## Ca4Rh7Bi6 (Im-3m)
r2SCAN results
rigidity modulus: 52.8 GPa
Young's modulus (Y): 134 GPa
Poisson ratio: 0.27
mass per unit volume: 9.90 g/cc
bulk modulus: 96.9 GPa
A<sub>U</sub>: 0.00

## Zr<sub>6</sub>NiSi<sub>2</sub> (No. 189)
r2SCAN results
C<sub>abs</sub>/V of a small sphere in water (400–700 nm): 16 μm²/μm³
C<sub>abs</sub>/V of a small sphere in water (700–1350 nm): 4.9 μm²/μm³

## Ca3Co4Ga4 (I-43m)
r2SCAN results
real part of the dielectric function at 633 nm: -0.86
Im(ε) at 633 nm: 17

## SrNi<sub>3</sub>Au<sub>2</sub> (No. 191)
r2SCAN results
lightness in the CIE L*a*b* color space: 80
a*: -1
yellowness (b*): 3
CIELAB chroma C*: 3